Computed values

Pb3STe2 (Immm), +3% (010) biaxial strain, out-of-plane dimension fixed | GLLB-SC | calculated min. direct gap 1.262 eV
C7H5NO5 (P-1), (100) plane strained biaxially by +0.8% | HSE06+D3 | electron effective mass 3.26 m_e
VSiO2 (R-3m) | PBEsol | lowest zone-center optical phonon frequency (negative if imaginary) 200.4 cm⁻¹
TaTi2Mo13 (P4/mmm) | HSE06 | formation energy from the elements -0.10 eV/atom
Fe14CoNi (I4/mmm), +1% biaxial strain in the (001) plane | MEAM (force field) | volume per atom 11.8 Å³/atom
Ni3HgAl2 (P4/mmm) | LDA (remark: doubtful: it includes the strain energy of another functional's geometry) | formation energy from the elements -0.45 eV/atom
U2Fe2Sn (P4/mbm) | PBEsol | calculated E_gap 0.00 eV
Sc8AsP3S4 (R-3m) | PET-OMAD-S (machine-learned potential) | lowest zone-center optical phonon frequency (negative if imaginary) 123.6 cm⁻¹
CoNiAgSb4 (C2/m), -1% biaxial strain in the (010) plane | PBEsol+DMFT | maximum PM-phase persistent d-shell moment 0.196 μB | maximum short-time (τ = 0) d-shell moment 1.363 μB | mass enhancement m*/m 1.216
CaHgGa6 (P4/mmm), pressurized to 5 GPa | BEEF-vdW | DOS near E_F (about ±0.2 eV) 0.285 states/eV per atom
PbMg2Se2Te (Immm), [001] axis strained uniaxially by +2.25% | r²SCAN | harmonic average of the effective mass of holes over crystal directions 0.148 m_e | strain energy 3.498 meV/atom | stress along the uniaxial loading direction (positive for tension) 1.922 GPa
FeAlGe (I4mm) | SevenNet-0 (machine-learned potential) | Debye temperature from elastic wave velocities 377.6 K